Calculated properties

Ag2F5 (C2/c), (100) surface, 13.5 Å film | HSE06 hybrid DFT (remark: doubtful: it includes the strain energy of another functional's geometry) | surface energy: -0.42 J/m2
monoclinic IrSi2Ti2(010) surface (C2/m, #12), film thickness 3.9 Å | HSE06 hybrid DFT | work function: 4.53 eV
thortveitite-type Sc2Ge2O7 (C2/m), (110) surface, 15.4 Å film | TM | computed smallest direct gap: 4.116 eV
monoclinic MgSSe3Te2Zn5 (Pm, #6) | HSE06 hybrid DFT | volume: 24.9 Å³/atom
Hf3TiS4Se4 (P-3m1), neutral Se vacancy (next to 3 Hf), 36-atom cell, from the pure elements | r²SCAN+D3(BJ) | formation energy: 4.00 eV
cubic AgPd2Sb (Fm-3m, #225) | r2SCAN meta-GGA | density of states within about 0.2 eV of the Fermi level: 0.455 states/eV per atom | mean Fermi velocity: 6.937 10⁵ m/s
monoclinic BrHNa2O(010) surface (P21/m, #11), film thickness 5.6 Å | HISS+SOC | ionization potential: 6.73 eV
orthorhombic Cd2HgS2Te(100) surface (Imm2, #44), film thickness 12.9 Å | TPSS | electron affinity: 4.27 eV
monoclinic Bi2Nb9S16 (Cm, #8), pair in the middle configuration | SevenNet-0 (machine-learned potential) (remark: doubtful: it includes the strain energy of another functional's geometry) | interaction energy of the pair (negative for attraction): -0.006 eV
tetragonal AlBiPt2Zr2(110) surface (I-42d, #122), film thickness 11.2 Å | GGA-PBEsol | computed band gap: 0.00 eV
Sc5Rh4Sn (P4/mmm), (110) surface, 8.9 Å film | r2SCAN meta-GGA | density of states within about 0.2 eV of the Fermi level: 0.688 states/eV per atom
monoclinic AlAs2Ga3N2 (Pm, #6), neutral vacant N site (VN) (next to 2 Al and 2 Ga), simulation box of 32 atoms | GGA-PBEsol | density of states within about 0.4 eV of the Fermi level: 0.170 states/eV per atom